Computed values

Calculations on P21/m AuAl(010) with 15.0 O atoms per nm², deposited at random and annealed (mean of 2 samples, 160 Å² surface cell, cell with β = 92°) with PBEsol + Boltzmann transport (remark: the same calculation in r2SCAN missed its lab check on pure metals; a wider cell would probably scatter more) yield a diffuseness 1 - p of electron scattering (share of drift momentum lost, 0 if specular) of 0.688, an added resistivity times thickness per surface of a thick film (averaged over current directions) of 13.81 μΩ cm nm, an added resistivity times thickness per surface of a thick film (current along [100]) of 18.06 μΩ cm nm and an added resistivity times thickness per surface of a thick film (current perpendicular to [100]) of 9.55 μΩ cm nm.

Calculations on the gas-phase dissociative electron attachment e⁻ + IrCp(NH3) → Ir(NH3) + Cp⁻ with B2GP-PLYP-D3(BJ)//ωB97X-D3(BJ) (remark: not checked against measurements; spin-contaminated) yield a thermochemical threshold energy at 0 K of 1.90 eV.

Calculations on interstitial Mo (Moᵢ) in rhombohedral Sb₂Te₃ (R3̄m) with r2SCAN+rVV10 with HSE06 band edges (remark: an unsure finite-size correction; a lower state may be missing; spin-orbit coupling matters here, and is left out; less sure for a partly filled d or f shell; a charge may not be stable; this method missed its lab check) yield a transition level above valence band (+2/0) of 0.24 eV and a transition level below conduction band (+2/0) of 0.19 eV.

With harmonic transition-state theory on optB88-vdW//rev-vdW-DF2, we obtain for the elementary step IrCl(CO)₃* + AlCl₂* → Ir(CO)₃* + AlCl₃* on Al/Ir-terminated IrAl(110) (remark: the same calculation in rev-vdW-DF2 missed its lab check on barriers; only an estimate, as no saddle converged) a log10 of the forward rate constant in s⁻¹ (200 °C, per site at unit coverages) of 13.0, a log10 of the forward rate constant in s⁻¹ (300 °C, per site at unit coverages) of 13.1, a log10 of the forward rate constant in s⁻¹ (400 °C, per site at unit coverages) of 13.1 and a log10 of the backward rate constant in s⁻¹ (300 °C, per site at unit coverages) of 7.1.

With r2SCAN with semicore states, we obtain for an O atom (bonded to 4 In at 2.16 to 2.28 Å) in amorphous 4:1:1 indium-gallium-zinc oxide (defect-free, quenched sample 2) (remark: such values missed their lab check; a learned potential made the glass) a quadrupole coupling C_Q of ¹⁷O of 2.68 MHz.

Calculations on interstitial Y (Yᵢ) in Si-I (charge 0, spin 3/2, about Td symmetry, nucleus: Si with 4 Si at 2.35 Å, 9.73 Å from the atom with the most spin, mean of 12 alike) with DD-PBE0 on HSE06 geometries (remark: the ground state is unsure; probably depends on the cell's size) yield a net spin on the atom (in its Voronoi cell) of 0.004 electrons.

Calculations on a single Cu adatom on Co(0001) with a quarter monolayer of C with transition-state theory on RPBE (remark: not checked against measurements; the added element's arrangement is assumed) yield a rate per path of hopping in the easiest direction (25 °C) of 3.6e+09 s⁻¹, a rate per path of hopping in the easiest direction (100 °C) of 1.4e+10 s⁻¹ and a rate per path of hopping in the easiest direction (250 °C) of 6.3e+10 s⁻¹.

Calculations on Si(CH₃)(OSiH₃)₃ + HF → CH₄ + SiF(OSiH₃)₃ (in water) (undissociated molecules at 1 mol/L in pure water, no explicit solvent) with r2SCAN-D4/SMD//B3LYP-D4 (remark: checked against only a few measurements; the continuum hydrates HF too weakly) yield a Gibbs energy of reaction at 25 °C of -133.6 kJ/mol.

Calculations on CHCHCHC* decomposition to CCHCHC* + H* on the Si termination of C49-TiSi₂(021) in the a < c < b cell setting with harmonic transition-state theory on rev-vdW-DF2 (remark: this method missed its lab check on barriers) yield a log10 of the forward rate constant in s⁻¹ (200 °C) of 7.0, a log10 of the forward rate constant in s⁻¹ (300 °C) of 8.0, a log10 of the forward rate constant in s⁻¹ (400 °C) of 8.8 and a log10 of the backward rate constant in s⁻¹ (300 °C, per site at unit coverages) of 7.0.

Calculations on the reaction O-H* + MoO2Cl2 → O-MoO2Cl* + HCl at a full inhibitor layer of butylamine (bound by BuNH2 + OH* → C4H10N* + H2O; 3.6 per nm²) on a-Al₂O₃ slab with 7.2 surface OH per nm² (1.11 nm² cell, gas at 10 Pa) with transition-state theory on ωB97M-V//r2SCAN+rVV10 (remark: not checked against measurements; an unconfirmed saddle; one patch of a glass that a learned potential made; the separated products may be too high; the slab has a lower form; with estimated vibrations) yield a log10 of the net rate per site in s⁻¹, ignoring competing reactions (250 °C) of 1.2, a log10 of the net rate per site in s⁻¹, ignoring competing reactions (400 °C) of 0.8 and a log10 of the net rate per site in s⁻¹, ignoring competing reactions (550 °C) of 0.6.

Calculations on Ru incorporated on the Al sublattice (Ru_Al) in ordered Ga₀.₁₂₅Al₀.₈₇₅N (Cm) (an ordered alloy, on the 4b site with 4 N neighbours at a mean 1.89 Å, in the growth that favours it most, with chemical potentials relative to the elements of -0.79 eV for Ru and -2.23 eV for Al) with r2SCAN with HSE06 band edges (remark: an unsure finite-size correction; not checked against measurements) yield a formation energy with Fermi level at valence band top (charge +3) of 1.20 eV and a formation energy with Fermi level at valence band top (charge -3) of 18.83 eV.

Calculations on the reaction Mg-O + H2O → Mg-OH + H-O of one molecule with one Mg-O bond in non-crystalline CaMgSi₂O₆ (at one 2.01 Å bond picked as typical, with the attacked Mg bonded to 6 O, and the leaving O to 1 Si, 2 Mg and 1 Ca at angles of 100°, 110° and 126° to the bond) with transition-state theory on r2SCAN+rVV10 (remark: not checked against measurements; a learned potential made the glass; other bonds change too; includes the molecule's move from another atom, where it may react more easily; the attacked bond doesn't fully break; no tunnelling or back reaction) yield a log10 of the prefactor in s⁻¹ (including the zero-point term, 25 °C) of 13.1, a log10 of the prefactor in s⁻¹ (including the zero-point term, 400 °C) of 13.2 and a log10 of the prefactor in s⁻¹ (including the zero-point term, 900 °C) of 13.3.

With transition-state theory on RPBE-D3(0) on r2SCAN+rVV10 geometries, we obtain for one O atom on free-standing monolayer h-BN with a single B vacancy (remark: not checked against measurements; a lower path may be missing; only between two bound sites, not for getting free; leaving the opening costs more; rough, by a factor of ten or more; no tunnelling) a log10 of the rate of crossing the barrier through the sheet in s⁻¹ (from where it lands, 25 °C) of 4.0 and a log10 of the rate of crossing the barrier through the sheet in s⁻¹ (from where it lands, 400 °C) of 9.0.

Calculations on the Be-S pair (Be_Ga–S_O) in β-Ga₂O₃ (C2/m) (charge +3, at a 6-fold site of Ga and a 4-fold site of O, C1 but nearly Cs symmetry, local vibrational mode: the 2nd highest of 3, an asymmetric O-S-O stretch) with r²SCAN (remark: the structure may be metastable in r2SCAN) yield a share of the mode's kinetic energy (on an O 1.58 Å from the defect's S, the higher in share of 2 such) of 0.40, a share of the mode's kinetic energy (on the defect's S) of 0.32, a share of the mode's kinetic energy (on an O 1.58 Å from the defect's S, the lower in share of 2 such) of 0.16 and a share of the mode's kinetic energy (on the defect's Be) of 0.03.

Calculations on P substituting for S in free-standing monolayer 1T-ZrS₂ with HSE06 (remark: such sites, shapes and spins missed their lab check) yield a net spin moment (charge +2) of 1 μB, a distance from the P atom to its nearest neighbour, S (charge +2) of 2.12 Å, a Bader charge of the P atom (charge +2) of -0.02 e, a net spin moment (charge +1) of 0.0 μB, a distance from the P atom to its nearest neighbour, S (charge +1) of 2.12 Å and a Bader charge of the P atom (charge +1) of -0.55 e.

With HSE06, we obtain for a Ga dangling bond (backed by three N) with Si in place of the Ga near the interface of SiO2 on the polar faces of GaN (0.7 Å into the GaN from interface 1, the Ga face, (0001), of GaN against SiO2) (remark: one site in one model) a net spin moment (charge state 0) of 0.00 μB, a length of the Si atom's shortest bond, to N (charge state 0) of 1.854 Å and an intrinsic atomic orbital (IAO) charge of the Si atom (charge state 0) of 0.73 e.